Computed values

formula & symmetry & system & method & remark & surface energy [J/m2] \\
\hline
tetragonal Pt$_2$CsP$_2$ & I4/mmm & (001) slab & r²SCAN & perhaps lowered by a distortion & 0.33 \\
orthorhombic CdBa$_2$Se$_3$ & Pnma & (101) slab & r2SCAN+rVV10 & - & 0.60 \\
cubic AlTaNi$_2$ & Fm$\bar{3}$m & (111) slab, NSP calculation & r²SCAN & - & 2.31 \\
tetragonal Ga$_2$GeTe & I$\bar{4}$2d & (101) slab & r²SCAN & may be polar & 0.71 \\
Dy₅AuTl₄ & P4/mmm & (110) slab & GGA-PBEsol & - & 0.96 \\
alpha-AgMgSb & - & (310) slab & r²SCAN & - & 0.63 \\
olivine-type YNaGeO$_4$ & - & (101) slab & r²SCAN & - & 1.06 \\
orthorhombic IrScGe & Pnma & (100) slab & r²SCAN & - & 1.81 \\
tetragonal Y$_3$BC$_3$ & P4/mmm & (110) slab & r²SCAN & - & 1.12 \\
orthorhombic Sn$_4$Au$_4$Ba$_3$ & Immm & (105) slab & r²SCAN & - & 0.59 \\
tetragonal YCsTe$_4$ & P4/nbm & (112) slab & r2SCAN+rVV10 & may be polar & 0.45 \\
monoclinic BiAlB$_2$O$_6$ & C2 & (10$\bar{1}$) slab & r²SCAN & - & 0.89 \\